NaLiB12C2 (Pm) by HSE06 (remark: doubtful: it includes the strain energy of another functional's geometry) => mixing energy relative to LiB6C and NaB6C in the Amm2 structure 0.665 meV per atom